{"formula": "Al3P2As", "sg": "Imm2", "case": "(010) face, slab thickness = 11.7 Å", "xc": "TPSS", "remark": "doubtful: it includes the strain energy of another functional's geometry", "surface formation energy [J/m^2]": 0.92}
{"formula": "wurtzite ZnSe", "sg": "P63mc", "case": "(10-10) surface, 3.5 Å film", "lab value": "ZnSe (F-43m): surface energy 0.6 J/m² ((110) face, fracture energy, fracture experiments)", "xc": "PET-OMAD-S (machine-learned potential)", "surface formation energy [J/m^2]": 0.30}
{"formula": "CsLuS2", "sg": "P63/mmc", "case": "(11-20) face, slab thickness = 3.9 Å", "xc": "PBEsol+D3", "remark": "doubtful: it includes the strain energy of another functional's geometry", "surface formation energy [J/m^2]": 0.60}
{"formula": "B1 HoN", "case": "(001) face, slab thickness = 4.8 Å", "xc": "GGA-PBEsol", "surface formation energy [J/m^2]": 1.08}
{"formula": "wurtzite CuCl", "sg": "P63mc", "case": "(10-10) face, slab thickness = 6.6 Å", "xc": "BLYP", "remark": "doubtful: it includes the strain energy of another functional's geometry", "surface formation energy [J/m^2]": 0.07}
{"formula": "Ca2PtZn", "sg": "Amm2", "case": "(010) face, slab thickness = 4.2 Å", "xc": "GGA-PBEsol", "remark": "doubtful: it includes the strain energy of another functional's geometry", "surface formation energy [J/m^2]": 0.72}
{"formula": "hcp Ni", "case": "(0001) face, slab thickness = 12.1 Å", "lab value": "Ni (phase not stated): mean surface energy 1.81 J/m² (at melting point)", "xc": "DFT-LDA", "surface formation energy [J/m^2]": 2.41}
{"formula": "ThCr2Si2-type BaRu2As2", "sg": "I4/mmm", "case": "(101) surface, 7.9 Å film", "xc": "PET-MAD-S 1.6 (machine-learned potential)", "surface formation energy [J/m^2]": 1.33}
{"formula": "α-MoSi2", "sg": "I4/mmm", "case": "(110) surface, 9.1 Å film", "xc": "PET-OMat-S (machine-learned potential)", "surface formation energy [J/m^2]": 1.97}
{"formula": "RuAl2N3", "sg": "Pmmn", "case": "(010) surface, 6.2 Å film", "xc": "GGA-PBEsol", "surface formation energy [J/m^2]": 1.41}
{"formula": "Ca2Cl3Br", "sg": "P-6m2", "case": "(11-20) face, slab thickness = 4.7 Å", "xc": "r2SCAN meta-GGA", "surface formation energy [J/m^2]": 0.13}
{"formula": "NbWMoC3", "sg": "Amm2", "case": "(010) face, slab thickness = 4.4 Å", "xc": "PET-OMat-S (machine-learned potential)", "surface formation energy [J/m^2]": 3.16}
{"formula": "VTiGe2", "sg": "Immm", "case": "(100) face, slab thickness = 7.1 Å", "xc": "PET-MAD-S 1.6 (machine-learned potential)", "surface formation energy [J/m^2]": 1.66}
{"formula": "Sc3AlN4", "sg": "R-3m", "case": "(11-20) face, slab thickness = 6.2 Å", "xc": "MACE-MPA-0 (machine-learned potential)", "surface formation energy [J/m^2]": 2.12}
{"formula": "GeSiO4", "sg": "P2/c", "case": "(001) face, slab thickness = 9.3 Å", "xc": "GGA-PBEsol", "remark": "doubtful: it includes the strain energy of another functional's geometry", "surface formation energy [J/m^2]": 1.63}
{"formula": "ZrNbCN", "sg": "P4/mmm", "case": "(110) face, slab thickness = 4.6 Å", "xc": "rSCAN", "remark": "doubtful: it includes the strain energy of another functional's geometry", "surface formation energy [J/m^2]": 1.42}
{"formula": "TiNiSi4", "sg": "R-3m", "case": "(11-20) surface, 3.6 Å film", "xc": "MACE-MPA-0 (machine-learned potential)", "surface formation energy [J/m^2]": 1.44}
{"formula": "B2 RhAl", "case": "(110) face, slab thickness = 8.5 Å", "xc": "MACE-MPA-0 (machine-learned potential)", "surface formation energy [J/m^2]": 1.86}
{"formula": "hexagonal Mn3Ga", "case": "(0001) face, slab thickness = 4.2 Å", "xc": "MACE-MPA-0 (machine-learned potential)", "surface formation energy [J/m^2]": 1.64}
{"formula": "Pt2GeSi", "sg": "P21/m", "case": "(010) face, slab thickness = 7.3 Å", "xc": "PET-OMat-S (machine-learned potential)", "surface formation energy [J/m^2]": 1.15}
{"formula": "ScVAl2", "sg": "Pmmm", "case": "(110) face, slab thickness = 4.6 Å", "xc": "GGA-PBEsol", "surface formation energy [J/m^2]": 1.49}
{"formula": "TiGeSi", "sg": "Fdd2", "case": "(100) face, slab thickness = 7.3 Å", "xc": "GGA-PBEsol", "surface formation energy [J/m^2]": 2.08}
{"formula": "w-BN", "case": "(10-10) face, slab thickness = 6.6 Å", "xc": "PET-MAD-S 1.6 (machine-learned potential)", "surface formation energy [J/m^2]": -0.49}
{"formula": "Zn5SSe4", "sg": "I-4m2", "case": "(100) face, slab thickness = 5.9 Å", "xc": "GGA-PBEsol", "surface formation energy [J/m^2]": 0.46}
{"formula": "B2NP", "sg": "R3m", "case": "(11-20) face, slab thickness = 5.8 Å", "xc": "PET-OMAD-S (machine-learned potential)", "remark": "doubtful: the cells may differ in a second way, such as a distortion that only some of them made, so their differences needn't come from the stated change", "surface formation energy [J/m^2]": 0.37}
{"formula": "Al4GeO8", "sg": "C2/m", "case": "(001) face, slab thickness = 15.1 Å", "xc": "vdW-DF-cx", "remark": "doubtful: it includes the strain energy of another functional's geometry", "surface formation energy [J/m^2]": 2.10}
{"formula": "BeGeAs2", "sg": "R3m", "case": "(11-20) face, slab thickness = 5.7 Å", "xc": "WC", "remark": "doubtful: it includes the strain energy of another functional's geometry", "surface formation energy [J/m^2]": 0.92}
{"formula": "hexagonal close-packed La", "case": "(10-10) face, slab thickness = 12.7 Å", "xc": "GGA-PBE", "remark": "doubtful: it includes the strain energy of another functional's geometry", "surface formation energy [J/m^2]": 0.74}
{"formula": "HPbOBr", "sg": "Pnma", "case": "(100) surface, 7.3 Å film", "xc": "LAK", "remark": "doubtful: it includes the strain energy of another functional's geometry", "surface formation energy [J/m^2]": 0.40}
{"formula": "SnGe2SeTe2", "sg": "P3m1", "case": "(11-20) face, slab thickness = 8.3 Å", "xc": "GGA-PBEsol", "surface formation energy [J/m^2]": 0.34}
{"formula": "dhcp Co", "case": "(10-10) face, slab thickness = 4.3 Å", "lab value": "Co (phase not stated): mean surface energy 2.282 J/m² (high temperature, printed temperature unit doubtful)", "xc": "PET-OMat-S (machine-learned potential)", "surface formation energy [J/m^2]": 2.23}
{"formula": "Ti2NbN3", "sg": "Immm", "case": "(001) face, slab thickness = 9.1 Å", "xc": "GGA-PBEsol", "surface formation energy [J/m^2]": 2.75}